Relaxed structures from a DFT study of SiH2Cl adsorbed on Si-terminated tetragonal MoSi2(112) precovered with 6.5 Br per nm²

They can include metastable forms and reference structures, such as a clean host or a free molecule. Learned potentials proposed many of the starting structures, and made any amorphous part.

A slab (Br8ClH2Mo24Si61), relaxed in rev-vdW-DF2 with the first 48 atoms held:
96
Lattice="12.8556 0 0 -3.222 9.6417 0 0 0 25" pbc="T T F"
Si 3.178 3.18 6
Si 9.606 3.18 6
Si -0.039 6.394 6
Si 6.389 6.394 6
Si 3.172 9.608 6
Si 9.6 9.608 6
Si 5.609 2.397 6.673
Si 12.036 2.397 6.673
Si 2.392 5.611 6.673
Si 8.82 5.611 6.673
Si -0.825 8.825 6.673
Si 5.603 8.825 6.673
Mo 1.581 1.583 7.321
Mo 8.009 1.583 7.321
Mo 4.793 4.797 7.321
Mo 11.22 4.797 7.321
Mo 1.576 8.011 7.321
Mo 8.004 8.011 7.321
Si 3.982 0.769 7.968
Si 10.41 0.769 7.968
Si 0.765 3.983 7.968
Si 7.193 3.983 7.968
Si 3.977 7.197 7.968
Si 10.404 7.197 7.968
Si 3.196 3.199 8.641
Si 9.624 3.199 8.641
Si -0.02 6.413 8.641
Si 6.407 6.413 8.641
Si 3.191 9.627 8.641
Si 9.619 9.627 8.641
Mo 5.597 2.385 9.289
Mo 12.024 2.385 9.289
Mo 2.38 5.599 9.289
Mo 8.808 5.599 9.289
Mo -0.836 8.813 9.289
Mo 5.591 8.813 9.289
Si 1.57 1.571 9.937
Si 7.997 1.571 9.937
Si 4.781 4.785 9.937
Si 11.209 4.785 9.937
Si 1.564 7.999 9.937
Si 7.992 7.999 9.937
Si 4 0.787 10.609
Si 10.428 0.787 10.609
Si 0.784 4.001 10.609
Si 7.212 4.001 10.609
Si 3.995 7.215 10.609
Si 10.423 7.215 10.609
Mo 9.608 3.199 11.228
Mo 3.2 9.631 11.249
Mo 9.608 9.606 11.243
Mo 3.184 3.198 11.268
Mo -0.024 6.394 11.264
Mo 6.414 6.391 11.295
Si 5.626 2.396 11.864
Si 11.954 2.403 11.86
Si 2.406 5.601 11.859
Si 8.76 5.659 11.883
Si -0.868 8.822 11.92
Si 5.612 8.83 11.875
Si 8.039 1.615 12.595
Si -1.447 4.743 12.559
Si 1.664 1.537 12.655
Si 4.815 4.776 12.73
Si 1.585 8.025 12.717
Si 8.066 8.04 12.713
Mo 4.034 0.784 13.111
Mo 3.977 7.22 13.09
Mo 10.411 0.783 13.161
Mo 7.236 3.928 13.247
Mo 0.865 4.041 13.241
Mo -2.371 7.24 13.247
Si 0.066 6.396 13.822
Si 6.283 6.701 13.834
Si 3.189 9.564 13.817
Si 3.264 3.12 13.85
Si 9.579 4.802 13.94
Si -0.294 1.842 14.093
Si 9.368 9.205 14.436
Si 5.699 2.255 14.473
Si 9.315 2.563 14.538
Si 2.73 5.517 14.467
Si -0.451 8.689 14.512
Si 5.498 8.971 14.541
Br 6.783 5.263 15.597
Br 0.097 3.359 15.818
Br 10.192 6.158 15.782
Br 5.57 2.209 16.731
Br 2.719 5.556 16.737
Br 8.875 9.164 16.67
Br 9.225 2.619 16.805
Br 5.242 8.649 16.775
Si -0.092 8.727 16.857
H 1.396 8.701 16.992
H -0.703 7.607 17.626
Cl 2.438 0.86 17.68

A slab (Br8ClH2Mo24Si61), relaxed in rev-vdW-DF2 with the first 48 atoms held:
96
Lattice="12.8556 0 0 -3.222 9.6417 0 0 0 25" pbc="T T F"
Si 3.178 3.18 6
Si 9.606 3.18 6
Si -0.039 6.394 6
Si 6.389 6.394 6
Si 3.172 9.608 6
Si 9.6 9.608 6
Si 5.609 2.397 6.673
Si 12.036 2.397 6.673
Si 2.392 5.611 6.673
Si 8.82 5.611 6.673
Si -0.825 8.825 6.673
Si 5.603 8.825 6.673
Mo 1.581 1.583 7.321
Mo 8.009 1.583 7.321
Mo 4.793 4.797 7.321
Mo 11.22 4.797 7.321
Mo 1.576 8.011 7.321
Mo 8.004 8.011 7.321
Si 3.982 0.769 7.968
Si 10.41 0.769 7.968
Si 0.765 3.983 7.968
Si 7.193 3.983 7.968
Si 3.977 7.197 7.968
Si 10.404 7.197 7.968
Si 3.196 3.199 8.641
Si 9.624 3.199 8.641
Si -0.02 6.413 8.641
Si 6.407 6.413 8.641
Si 3.191 9.627 8.641
Si 9.619 9.627 8.641
Mo 5.597 2.385 9.289
Mo 12.024 2.385 9.289
Mo 2.38 5.599 9.289
Mo 8.808 5.599 9.289
Mo -0.836 8.813 9.289
Mo 5.591 8.813 9.289
Si 1.57 1.571 9.937
Si 7.997 1.571 9.937
Si 4.781 4.785 9.937
Si 11.209 4.785 9.937
Si 1.564 7.999 9.937
Si 7.992 7.999 9.937
Si 4 0.787 10.609
Si 10.428 0.787 10.609
Si 0.784 4.001 10.609
Si 7.212 4.001 10.609
Si 3.995 7.215 10.609
Si 10.423 7.215 10.609
Mo 9.596 9.632 11.242
Mo 3.182 3.197 11.257
Mo 9.633 3.184 11.296
Mo -0.021 6.391 11.283
Mo 6.424 6.412 11.289
Mo 3.202 9.623 11.256
Si 5.633 2.394 11.85
Si 11.973 2.416 11.884
Si 2.38 5.602 11.867
Si -0.844 8.841 11.904
Si 5.603 8.833 11.868
Si 8.818 5.608 11.982
Si 1.726 1.532 12.572
Si -1.54 4.785 12.601
Si 8.061 8.061 12.639
Si 7.997 1.571 12.694
Si 1.568 8.017 12.708
Si 4.766 4.772 12.752
Mo 4.05 0.791 13.12
Mo 7.172 3.955 13.137
Mo -2.375 7.244 13.138
Mo 3.959 7.208 13.099
Mo 0.843 4.035 13.236
Mo 10.419 0.74 13.273
Si 3.246 3.11 13.837
Si 6.254 6.614 13.765
Si 3.153 9.553 13.85
Si 9.471 3.378 13.866
Si 0.016 6.389 13.868
Si -0.108 1.626 13.994
Si 5.716 2.317 14.456
Si 2.739 5.484 14.478
Si -0.52 8.689 14.494
Si 5.433 8.881 14.507
Si 9.348 8.993 14.525
Si 10.093 5.51 14.747
Br 7.117 5.382 15.524
Br 9.894 1.922 15.683
Br 0.36 3.109 15.781
Br 5.723 2.386 16.723
Br 2.935 5.297 16.729
Br 5.336 8.587 16.76
Si -0.307 8.896 16.842
Br 9.057 8.903 16.788
Br 10.553 5.296 16.945
Cl 1.741 8.618 17.113
H 2.571 0.647 17.256
H -0.97 7.881 17.699

A slab (Br8ClH2Mo24Si61), relaxed in rev-vdW-DF2 with the first 48 atoms held:
96
Lattice="12.8556 0 0 -3.222 9.6417 0 0 0 25" pbc="T T F"
Si 3.178 3.18 6
Si 9.606 3.18 6
Si -0.039 6.394 6
Si 6.389 6.394 6
Si 3.172 9.608 6
Si 9.6 9.608 6
Si 5.609 2.397 6.673
Si 12.036 2.397 6.673
Si 2.392 5.611 6.673
Si 8.82 5.611 6.673
Si -0.825 8.825 6.673
Si 5.603 8.825 6.673
Mo 1.581 1.583 7.321
Mo 8.009 1.583 7.321
Mo 4.793 4.797 7.321
Mo 11.22 4.797 7.321
Mo 1.576 8.011 7.321
Mo 8.004 8.011 7.321
Si 3.982 0.769 7.968
Si 10.41 0.769 7.968
Si 0.765 3.983 7.968
Si 7.193 3.983 7.968
Si 3.977 7.197 7.968
Si 10.404 7.197 7.968
Si 3.196 3.199 8.641
Si 9.624 3.199 8.641
Si -0.02 6.413 8.641
Si 6.407 6.413 8.641
Si 3.191 9.627 8.641
Si 9.619 9.627 8.641
Mo 5.597 2.385 9.289
Mo 12.024 2.385 9.289
Mo 2.38 5.599 9.289
Mo 8.808 5.599 9.289
Mo -0.836 8.813 9.289
Mo 5.591 8.813 9.289
Si 1.57 1.571 9.937
Si 7.997 1.571 9.937
Si 4.781 4.785 9.937
Si 11.209 4.785 9.937
Si 1.564 7.999 9.937
Si 7.992 7.999 9.937
Si 4 0.787 10.609
Si 10.428 0.787 10.609
Si 0.784 4.001 10.609
Si 7.212 4.001 10.609
Si 3.995 7.215 10.609
Si 10.423 7.215 10.609
Mo 6.386 6.416 11.242
Mo 3.214 3.199 11.292
Mo 9.62 3.177 11.275
Mo -0.008 6.41 11.251
Mo 3.199 9.612 11.293
Mo 9.605 9.628 11.266
Si 12.024 2.389 11.865
Si 2.394 5.621 11.867
Si 8.799 5.628 11.904
Si -0.801 8.823 11.85
Si 5.541 8.841 11.886
Si 5.607 2.395 11.981
Si 8.099 1.567 12.601
Si 4.856 4.85 12.646
Si 8.151 7.959 12.579
Si 1.558 1.565 12.748
Si 11.203 4.8 12.71
Si 1.566 8.001 12.691
Mo 3.962 0.74 13.138
Mo 0.744 3.996 13.093
Mo 7.274 4.028 13.145
Mo -2.381 7.219 13.121
Mo 10.483 0.819 13.233
Mo 3.985 7.169 13.275
Si 3.038 3.416 13.769
Si -0.055 6.344 13.831
Si 6.262 0.152 13.862
Si 9.661 3.158 13.852
Si -3.182 9.549 13.853
Si 6.315 8.048 13.999
Si -0.515 2.302 14.468
Si 9.154 5.436 14.495
Si 2.209 5.677 14.508
Si 6.141 5.771 14.547
Si -0.711 8.742 14.453
Si 6.857 2.287 14.745
Br 3.88 2.168 15.526
Br 3.466 8.345 15.685
Br 6.775 9.548 15.78
H -1.59 5.803 16.607
Br -0.503 2.347 16.734
Si 9.776 5.846 16.732
Br -0.648 8.763 16.73
Br 2.049 5.4 16.76
Br 5.842 5.672 16.794
Br 7.267 2.057 16.937
H 9.297 7.215 17.077
Cl 9.29 4.595 18.311

A slab (Br8Mo24Si60), relaxed in rev-vdW-DF2 with the first 48 atoms held:
92
Lattice="12.8556 0 0 -3.222 9.6417 0 0 0 25" pbc="T T F"
Si 3.178 3.18 6
Si 9.606 3.18 6
Si -0.039 6.394 6
Si 6.389 6.394 6
Si 3.172 9.608 6
Si 9.6 9.608 6
Si 5.609 2.397 6.673
Si 12.036 2.397 6.673
Si 2.392 5.611 6.673
Si 8.82 5.611 6.673
Si -0.825 8.825 6.673
Si 5.603 8.825 6.673
Mo 1.581 1.583 7.321
Mo 8.009 1.583 7.321
Mo 4.793 4.797 7.321
Mo 11.22 4.797 7.321
Mo 1.576 8.011 7.321
Mo 8.004 8.011 7.321
Si 3.982 0.769 7.968
Si 10.41 0.769 7.968
Si 0.765 3.983 7.968
Si 7.193 3.983 7.968
Si 3.977 7.197 7.968
Si 10.404 7.197 7.968
Si 3.196 3.199 8.641
Si 9.624 3.199 8.641
Si -0.02 6.413 8.641
Si 6.407 6.413 8.641
Si 3.191 9.627 8.641
Si 9.619 9.627 8.641
Mo 5.597 2.385 9.289
Mo 12.024 2.385 9.289
Mo 2.38 5.599 9.289
Mo 8.808 5.599 9.289
Mo -0.836 8.813 9.289
Mo 5.591 8.813 9.289
Si 1.57 1.571 9.937
Si 7.997 1.571 9.937
Si 4.781 4.785 9.937
Si 11.209 4.785 9.937
Si 1.564 7.999 9.937
Si 7.992 7.999 9.937
Si 4 0.787 10.609
Si 10.428 0.787 10.609
Si 0.784 4.001 10.609
Si 7.212 4.001 10.609
Si 3.995 7.215 10.609
Si 10.423 7.215 10.609
Mo 9.596 9.631 11.241
Mo 3.189 3.189 11.272
Mo 9.631 3.184 11.303
Mo -0.022 6.389 11.284
Mo 6.422 6.41 11.286
Mo 3.186 9.624 11.261
Si 5.633 2.398 11.846
Si 11.974 2.412 11.885
Si 2.383 5.601 11.865
Si 5.612 8.832 11.864
Si -0.866 8.853 11.856
Si 8.814 5.606 11.979
Si 1.725 1.545 12.577
Si -1.545 4.78 12.595
Si 8.053 8.055 12.646
Si 8.006 1.569 12.694
Si 4.782 4.784 12.745
Si 1.591 7.999 12.681
Mo 7.174 3.948 13.147
Mo -2.374 7.247 13.142
Mo 3.966 7.21 13.096
Mo 4.054 0.804 13.175
Mo 0.842 4.03 13.226
Mo 10.421 0.743 13.275
Si 3.262 3.151 13.85
Si 6.269 6.601 13.78
Si 3.184 9.547 13.833
Si 9.475 3.381 13.878
Si 0.025 6.349 13.868
Si -0.105 1.625 13.999
Si -0.489 8.676 14.288
Si 5.777 2.279 14.468
Si 2.718 5.507 14.467
Si 5.467 8.862 14.505
Si 9.321 8.995 14.536
Si 10.108 5.513 14.755
Br 7.097 5.341 15.557
Br 9.9 1.927 15.694
Br 0.377 3.105 15.783
Br 5.716 2.198 16.737
Br 2.7 5.584 16.733
Br 5.298 8.599 16.757
Br 9.091 8.891 16.792
Br 10.633 5.362 16.942
